DFT results

Compound; Space group; System; Method; Remark; Lattice thermal conductivity within one 100 nm grain (a) [W/(m K)]; Lattice thermal conductivity within one 100 nm grain (b) [W/(m K)]; Lattice thermal conductivity within one 100 nm grain (c) [W/(m K)]
Cr2HfS4; C2/m; at 600 K; r2SCAN; "metallic, and in good metals electrons carry most of the heat; the lattice part leaves out scattering by electrons, so may be too high"; 1.1; 1.6; 0.97
monoclinic calcium metatantalate; C2/m; for T = 600 K; r2SCAN; -; 2.5; 4.8; 1.9